First-principles data

- a-InGaZnO4 cooled at a rate of 3 × 10¹² K/s, Ga atom (neighbours O at 1.80, 1.82, 1.84 and 1.93 Å; nearest metal In at 2.98 Å; 2.61 Å from the defect) at interstitial H (charge 0; as H on metal; nearest metals Zn at 1.8 Å, Ga at 2.1 Å, Ga at 2.4 Å, Ga at 2.6 Å and Ga at 3.3 Å): HSE06 on r2SCAN geometries (remark: a learned potential made the glass; the structure isn't a minimum in HSE06; this method's Ga and In couplings were 30 to 70% too small in two measured radicals; the isotropic part lacks core polarization; this form is never the stable one in HSE06) isotropic ⁶⁹Ga hyperfine coupling -22.8 MHz, principal ⁶⁹Ga hyperfine value (smallest in size) -22.1 MHz, principal ⁶⁹Ga hyperfine value (middle in size) -22.8 MHz, principal ⁶⁹Ga hyperfine value (largest in size) -23.5 MHz